Computed values

DFT (r2SCAN) run on FeSi26C27 [F-43m], (311) surface finished: surface energy = 3.68 J/m2
DFT (r2SCAN) run on CuMnLaP₂(103) surface [I4̄m2] finished: surface energy = 0.80 J/m2
DFT (r2SCAN) run on CrBi₁₇Y₆O₃₆(100) surface [P1] finished: surface energy = 0.57 J/m2
DFT (r2SCAN) run on SnZr₂O₅(001) surface [Pmmn] finished: surface energy = 0.50 J/m2